Simulation summary

Task: estimate the MACE-MPA-0 (machine-learned potential) result for IrPt [Pm-3m] (on the lattice of CoPt).
Answer: C11 230.9 GPa, C12 569.7 GPa and C44 226.1 GPa

Q: What does PET-OMAD-S (machine-learned potential) give for AuInAg6S4 [R-3, rhombohedral]?
A: The C11 is 71.85 GPa, the C12 is 50.46 GPa, the C13 is 59.79 GPa, the C33 is 99.30 GPa and the C44 is -1.46 GPa.

Task: estimate the DFT-LDA result for Ti [Im-3m] (remark: doubtful: the cell is unstable against strain in DFT).
Answer: C11 114.7 GPa, C12 130.3 GPa and C44 38.41 GPa

Task: estimate the MACE-MPA-0 (machine-learned potential) result for Al2InGaO6 [P-6m2].
Answer: C11 245.7 GPa, C12 256.0 GPa, C13 81.00 GPa, C33 260.8 GPa and C44 79.21 GPa